Computed values

- GaN, layered hexagonal, buckling suppressed by constraint, Er dopant on 8.33% of cation sites, zero external stress, random alloy modelled by one Ga44Er4N48 SQS: HSE06 on r2SCAN+rVV10 geometries (remark: this method missed its lab check; 4f levels left out) calculated band gap (counting any defect levels) 2.57 eV
- HfO2 (Pca2₁) doped with Ce at 6.25% of the cation sublattice, zero stress, single Hf30Ce2O64 SQS, lowest-energy unconstrained switching path found, 32 f.u. reversed: HSE06 on r2SCAN+rVV10 geometries calculated band gap (at the transition state) 3.91 eV
- ZrO2:Mg (Pca2₁, 3.12% cation-site substitution, 1.56% of O sites vacant for charge balance), (001) film, equibiaxial strain -1%, one SQS realization, cell contents Zr31MgO63: HSE06 on r2SCAN+rVV10 geometries (remark: not checked against measurements) calculated band gap (counting any defect levels) 5.16 eV
- rock-salt AlN co-doped with 12.5 at.% Ca and 12.5 at.% Zr (cation basis), zero external stress, random alloy modelled by one Al36Ca6Zr6N48 SQS: HSE06 on r2SCAN+rVV10 geometries (remark: this method missed its lab check) calculated band gap (counting any defect levels) 2.56 eV
- Pca2₁ Hf0.5Zr0.5O2 with In on 6.25% and Ta on 6.25% of the cation sites, zero external stress, random alloy modelled by one Hf14Zr14In2Ta2O64 SQS: HSE06 on r2SCAN+rVV10 geometries (remark: not checked against measurements) calculated band gap (counting any defect levels) 5.35 eV
- (110)-oriented TiO2/HfO2 superlattice in the rutile structure, 1/3 cation-plane sequence, zero-stress Pm cell: HSE06 on r2SCAN+rVV10 geometries (remark: not checked against measurements) calculated band gap 4.19 eV
- wurtzite CuI, 180° domain wall, (11-20) wall plane, {11-20} inversion domain boundary, biaxially strained by +3% in the plane normal to [0001]: r2SCAN+rVV10 (remark: not checked against measurements; small changes of the gap are unreliable) calculated band gap (of a single domain, on the supercell's k-mesh) 1.65 eV, calculated band gap (with the walls, on the supercell's k-mesh) 1.65 eV, valence band edge relative to the single-domain value -0.05 eV, CBM shift with respect to the single domain -0.05 eV
- wurtzite GaN, 180° domain wall, (31-40) wall plane, IDB*, kink density 1 per 3.5 cells, wall displacement via kink migration, ε_xx = ε_yy = +2% with z along the polar axis: HSE06 on r2SCAN+rVV10 geometries (remark: not checked against measurements; small changes of the gap are unreliable) calculated band gap (of a single domain, on the supercell's k-mesh) 2.95 eV, calculated band gap (with the walls, on the supercell's k-mesh) 2.92 eV, valence band edge relative to the single-domain value 0.04 eV, CBM shift with respect to the single domain 0.02 eV
- HfO2, tetragonal, S.G. P42/nmc, 3.12% of cation sites occupied by Ti, zero external stress, random alloy modelled by one Hf31TiO64 SQS: HSE06 (remark: not checked against measurements) calculated band gap (counting any defect levels) 5.36 eV
- wurtzite GaN co-doped with Zn (12.5% of cation sites) and Mo (4.17% of cation sites), zero stress, single Ga40Zn6Mo2N48 SQS, homogeneous polarization switching via the nonpolar h-BN-like phase: HSE06 on r2SCAN+rVV10 geometries calculated band gap (at the transition state) 1.71 eV
- molybdenum(III) bromide (P6_3/mcm): RPBE//rev-vdW-DF2 (remark: has imaginary modes; open d shells are described poorly without a U; on a k-mesh that can miss the band edges) calculated band gap 1.26 eV
- wurtzite AlN co-doped with Ca (16.7% of cation sites) and Si (16.7% of cation sites), (0001) film, equibiaxial strain +3%, one SQS realization, cell contents Al32Ca8Si8N48: HSE06 on r2SCAN+rVV10 geometries (remark: this method missed its lab check) calculated band gap (counting any defect levels) 3.41 eV
- Si-substituted wurtzite GaN (cation-site fraction 18.8%) with compensating cation vacancies (cation-site fraction 6.25%), zero external stress, random alloy modelled by one Ga36Si9N48 SQS: HSE06 (remark: this method missed its lab check) calculated band gap (counting any defect levels) 3.04 eV
- K-doped m-ZrO2 (P21/c), 6.25 cat% K, with 4.69% compensating O vacancies, zero external stress, random alloy modelled by one Zr30K2O61 SQS: LDA (remark: not checked against measurements) calculated band gap (counting any defect levels) 3.36 eV
- wurtzite AlN co-doped with Sr (25% of cation sites) and Ti (25% of cation sites), zero external stress, random alloy modelled by one Al24Sr12Ti12N48 SQS: r2SCAN+rVV10 (remark: the same calculation in HSE06 missed its lab check) calculated band gap (counting any defect levels) 1.51 eV
- (010) 180° domain wall in orthorhombic Pca21 ZrO2, unflipped tetragonal pattern, half-cell-shifted polar layers, under 0% (a) and -1.5% (b) strain orthogonal to the polar axis: HSE06 on r2SCAN+rVV10 geometries (remark: not checked against measurements) calculated band gap (of a single domain, on the supercell's k-mesh) 5.50 eV, calculated band gap (with the walls, on the supercell's k-mesh) 5.45 eV, valence band edge relative to the single-domain value 0.06 eV, CBM shift with respect to the single domain 0.02 eV